DFT results

r2SCAN+rVV10 predicts that Th4GeAsSe2 (#10) has a Fermi-level DOS including spin-orbit effects of 0.63 per eV per atom. r2SCAN meta-GGA gives Co4Si (#2) a ρλ product along the least favorable axis of 14.7 ×10⁻¹⁶ Ω m² and a transport spin polarization Pt of 87 %. r2SCAN+U gives CrZrO4 (#1) a bulk elastic modulus of 206 GPa. r2SCAN meta-GGA predicts that Ag2InGaS4 (#82) has an elastic stiffness C11 of 79.6 GPa, an elastic stiffness C12 of 56.5 GPa, an elastic stiffness C13 of 56.0 GPa, an elastic stiffness C33 of 73.8 GPa, an elastic stiffness C44 of 22.2 GPa and an elastic stiffness C66 of 27.4 GPa.